Formula; Space group; Case; Functional; Volume per atom [Å^3/atom]
2H-NbS2; P63/mmc; -; r²SCAN+D3(BJ); 19.2
monoclinic Cd2 Mg2 S4 Se1 Te1 Zn2; Cm, no. 8; superlattice period 1 + 1; DFT (r2SCAN); 24.5
orthorhombic Fe3 Mo1; Cmcm, no. 63; -; PET-OMat-S (machine-learned potential); 12.4
rhombohedral Ag1 Cu1 Ga1 Ru1 Sc4; R-3m, no. 166; superlattice period 2 + 2; DFT-PBEsol; 17.4
hexagonal Ni2 Sb1 Y1; P6_3/mmc, no. 194; -; DFT (r2SCAN); 17.5
SnGeSeTe; R3m; -; MACE-MPA-0 (machine-learned potential); 28.6
CdHgZn4Se2Te4; C222; 2 + 2 superlattice; DFT (r2SCAN); 25.9
hexagonal Al3 Cu2 Sc1; P6/mmm, no. 191; -; DFT-PBEsol; 15.5
CaBi2O4; C2/m; -; MACE-MPA-0 (machine-learned potential); 18.1
tetragonal Ca1 Na2 Sb2 Sr1; P-4m2, no. 115; superlattice period 4 + 4; DFT-PBEsol; 34.3
tetragonal Ge1 Hf2 N4 O2 Zr1; P4mm, no. 99; superlattice period 2 + 2; PET-OMat-S (machine-learned potential); 16.6
orthorhombic Ga4 Hf1 Sc1; Pmma, no. 51; superlattice period 2 + 2; SevenNet-0 (machine-learned potential); 17.8